Computed values

Crystal & Space group & Case & Theory & Remark & Result & experimental value \\
\hline
CrCuTe$_2$ & R$\bar{3}$m & at 2 GPa & GGA-PBEsol & - & net spin moment 0.7 Bohr magnetons per atom & - \\
Mo2NiCuAl4 & Amm2 & - & EAM (force field) & doubtful: it relaxed to a cell whose proportions differ from the given one's by over 8% & Voigt–Reuss–Hill shear modulus 15.89 GPa; isotropic Young's modulus in the Voigt–Reuss–Hill (VRH) scheme 44.61 GPa; ν$_H$ 0.404; v$_L$ (polycrystal) 4.165 km s⁻¹; aggregate shear-wave velocity V$_S$ 1.675 km s⁻¹; θ$_D$ from elastic constants 226.7 K & - \\
C$_4$Cl$_3$CoO$_4$Ge & R3 & at 0.5 GPa & r2SCAN+D3(BJ) & - & electron band mass 2.33 m₀ & - \\
NbCu3 & Pm-3m & - & MACE-MPA-0 (machine-learned potential) & - & lowest zone-center optical phonon frequency (negative if imaginary) 74.99 cm⁻¹ & - \\
CaGeSeO$_6$ & P312 & - & GGA-PBEsol & - & static dielectric constant κ 10 & - \\
Ga$_3$In$_3$NP$_4$As & P1 & +1.5% (010) biaxial strain & GGA-PBEsol & doubtful: the gap is so narrow that the bands may be crossed or inverted & calculated E$_g$ (direct) 0.132 eV & - \\
Cu$_6$GdLaCa & P$\bar{6}$m2 & - & GGA-PBEsol & - & lattice constant a 7.309 Å; c lattice constant 3.656 Å; volumetric mass density 7.044 g cm⁻³; average nearest-neighbor distance 2.619 Å & - \\
SnCa$_2$Ba & Cmcm & - & BEEF-vdW & - & N(E) within ~0.2 eV of E$_F$ 0.531 states/eV per atom & - \\
IrMnO$_4$ & P2/m & +2% biaxial (100) strain at constant perpendicular cell length & r2SCAN meta-GGA & doubtful & N(E) within ~0.2 eV of E$_F$ 0.316 states/eV per atom; spin polarization near E$_F$ 83.97 %; largest atomic spin magnetic moment 2.918 Bohr magnetons & - \\
CdO & F$\bar{4}$3m & - & r2SCAN meta-GGA & - & volumetric mass density 6.452 g cm⁻³; average nearest-neighbor distance 2.206 Å; lattice constant a 5.094 Å; minimum Cd–neighbor distance d$_{min}$ 2.206 Å & CdO (cubic, Fm-3m): density 8150 kg/m³ (298 K) \\
PtFe$_5$Cr & R3m & in the unit cell of CrFe$_5$Ni & GGA-PBEsol & - & calculated energy gap 0.0 eV & - \\
Cs2FeBrF6 & I4/mmm & -1.2% uniaxial strain along [110] & rMS-RPBEl & - & net spin moment 0.3 Bohr magnetons per atom & - \\
AgCd2AlTe4 & I-42m & - & GGA-PBEsol & without LO-TO splitting & highest optical phonon frequency at Γ 297 cm⁻¹ & - \\
FeSrBaSbO$_6$ & F$\bar{4}$3m & - & LAK & - & calculated energy gap 1.8 eV & - \\
TiCaAs$_2$O$_8$ & C2/m & - & r2SCAN meta-GGA & - & E$_{form}$ -2.3 eV/atom & - \\
TaVW6S12Se4 & Imm2 & - & HISS & - & net spin moment 0.1 Bohr magnetons per atom & - \\